SnSi7 (space group P-43m)
functional: DFT (LDA)
Hill-averaged shear modulus G_H: 54.22 GPa
E_Hill: 134.7 GPa
elastic stiffness c11: 142.1 GPa
elastic stiffness c12: 59.63 GPa
elastic stiffness c44: 65.10 GPa

rokühnite (H4FeO2Cl2)
functional: DFT-PBEsol
Hill-averaged shear modulus G_H: 8.82 GPa
E_Hill: 23.54 GPa
maximum site-projected spin moment: 3.276 μ_B
Hill-averaged Poisson ratio: 0.335
polycrystalline P-wave velocity: 3.747 km s⁻¹
aggregate shear-wave velocity V_S: 1.868 km s⁻¹